We ran PBEsol on InGaP₂ (indium gallium phosphide) (space group P3m1) (biaxially strained by -4.5% in the (0001) plane, cell otherwise fixed) and found that its energy relative to the unstrained cell is 55.89 meV/atom and its mean in-plane stress, positive in tension is -9.637 GPa.

We ran SevenNet-l3i5 (machine-learned potential) on Si₃Ge₃N₈ (space group Cc) (strained +5.4% in shear between [001] and [010]) and found that its energy relative to the unstrained cell is 10.47 meV/atom and its shear stress is 5.325 GPa.